First-principles data

crystal & symmetry & case & method & remark & surface energy [J/m²] \\
\hline
GaAlAsSb & Pmm2 & (100) surface, 14.6 Å film & r²SCAN+rVV10+SOC & doubtful: it includes the strain energy of another functional's geometry & 0.80 \\